Computed values

DD-r2SCANH gives monoclinic CsHTe (space group P2$_1$/m) (at 2 GPa) a calculated lowest direct bandgap of 2.744 eV. GGA-PBEsol gives tetragonal BaCuSeF (space group P4/nmm) (remark: without LO-TO splitting) an ω$_{max}$(Γ) of 272 cm⁻¹.